According to CAM-B3LYP, TiP₂O₆F₂ in P3̄ (at p = 1.5 GPa) (remark: doubtful: the step to a band edge, which was taken from another method's bands, may not hold here) has a calculated band gap of 7.62 eV.
At the PET-OMat-S (machine-learned potential) level, Pt₂Co₃Si₄ in P3m1 shows an elastic modulus C44 of 47.62 GPa, a Hill-averaged Poisson ratio of 0.433, an isotropic aggregate V_P of 4.760 km/s, a shear sound speed (polycrystalline) of 1.641 km/s and a Debye temperature from elastic constants of 230.6 K.
At the SOGGA level, HfNiSiAs in P4/nmm shows an E_f of -0.77 eV atom⁻¹.
At the GGA-PBEsol level, NbFe₂Au₈ in C2/m (lattice fixed to that of NbFe₂Pd₈) shows a mean nearest-neighbor separation of 2.621 Å and a mean bond length between the Au site and its 12 nearest neighbours of 2.733 Å.
At the GGA-PBEsol level, Ta₂CrCo in P4/mmm shows a frequency of the lowest Γ-point optical mode (negative values denote imaginary frequencies) of 94.44 1/cm.
At the HSE level, Ba₃SiI₂ in Immm (remark: doubtful) shows a calculated band gap of 0.28 eV.
At the revTPSS level, Cd4S2SeTe in P-4m2 shows a m_h* (harmonic average over directions) of 0.234 mₑ.
According to r²SCAN, Be2Zn3S3Te2 in R3m has a volume of 21.0 Å³/atom.
At the r2SCAN+rVV10 level, VPtS₄ in P2/m shows a net spin moment of 0.18 μB/atom.
At the HSE level, TaCu₅ in P6̄2m shows a mean density of states in a window of roughly ±0.2 eV centred on E_F of 0.307 states/eV per atom.
At the GGA-PBEsol level, Ag2ZnAsSeS3 in P1 shows a volume of 22.4 Å³/atom.
At the HSE06@PBE level, LiHTe in Pmc21 (+1.5% biaxial strain in the (100) plane) shows a calculated smallest direct gap of 2.752 eV.
According to GGA-PBEsol, La₆BiSbSe₆ in Cm has a calculated smallest direct gap of 0.927 eV.
According to GGA-PBEsol, KLaHf₂O₆ in Amm2 has an E_f of -3.40 eV atom⁻¹.
According to EAM (force field), Ti₄CoCu₈Al₃ in P4/mmm (at p = 8 GPa) has a volume of 13.2 Å³/atom.
At the SevenNet-0 (machine-learned potential) level, La2PbHfO6 in R3 shows a VRH shear modulus G of 32.29 GPa, an E_VRH of 86.50 GPa, an elastic modulus C11 of 176.3 GPa, an elastic modulus C12 of 109.2 GPa, an elastic modulus C13 of 62.13 GPa and an elastic modulus C33 of 83.59 GPa.
At the PET-MAD-S 1.6 (machine-learned potential) level, Hg3Zn2Se5 in R3m shows a volume of 26.8 Å³/atom.
According to SevenNet-l3i5 (machine-learned potential), AgAuGa₂Se₄ in I4̄ has a volume of 25.8 Å³/atom.
At the MACE-MPA-0+D3(BJ) (machine-learned potential) level, SrYAuS₃ in C2/m shows a bulk modulus B of 64 GPa.
According to OFR2, MgY₂Ni₄Sn₃ in P4̄m2 has a calculated band gap of 0.00 eV.
According to MS1, Hf₂CrSi₂ in C2/m (ferromagnetic order) (remark: doubtful: it includes the strain energy of another functional's geometry) has an E_f of -0.51 eV atom⁻¹.
At the HSE level, Li₅PTe in P4/mmm (remark: doubtful) shows a m_h* (harmonic average over directions) of 0.495 mₑ.
According to GGA-PBEsol, niobium(V) oxide (Nb₂O₅) in C2/m (sheared by +2.25% between the [100] and [010] axes) has a m_h* (harmonic average over directions) of 1.169 mₑ, a strain energy per atom of 0.981 meV atom⁻¹ and a τ_shear of 0.797 GPa.
According to GGA-PBEsol, Ti₂Ir₂Co₂ZnAl in P4̄m2 has an elastic modulus C13 of 204.6 GPa, an elastic modulus C33 of 255.4 GPa, an elastic modulus C44 of 122.5 GPa, a maximum atom-resolved spin moment of 0.567 Bohr magnetons, a Hill-averaged Poisson ratio of 0.365 and an isotropic aggregate V_P of 5.295 km/s.